First-principles data

Task: estimate the PBEsol on HSE06 geometries result for substitutional Sn complexed with substitutional In in diamond cubic Si in Fd-3m (charge 0, spin 1/2, about C3v symmetry, nucleus: Si with 3 Si at 2.33 to 2.35 Å and 1 In at 2.51 Å, 4.14 Å from the atom with the most spin, mean of 3 alike).
Answer: N↑ − N↓ in the atom's Voronoi cell 0.025 electrons

Task: estimate the HSE06 hybrid DFT result for a vacant C site in 4H-SiC (4H polytype, charge -1, spin 1/2, on the quasi-cubic site of C, about Cs symmetry, nucleus: Si with 3 C at 1.88 to 1.93 Å, with the most spin, mean of 2 alike).
Answer: N↑ − N↓ in the atom's Voronoi cell 0.232 electrons, local s-channel spin population (PAW-sphere projection) 0.033 electrons, spin-up minus spin-down p occupation in the atom's PAW sphere 0.083 electrons and d-projected spin magnetization within the atom's PAW sphere 0.004 electrons